Computed values

HISS gives interstitial H in a non-crystalline In-Ga-Zn mixed oxide (In:Ga:Zn = 4:2:3 by moles of metal) (168-atom sample no. 2) (remark: a learned potential made the glass; not checked against measurements) a +1/-1 charge-state transition level measured downward from the CBM (each charge at its preferred site, non-hydride configurations excluded at -1) of -0.58 eV and an Ec − E(+1/-1), lowest-energy site for each charge state of -0.49 eV.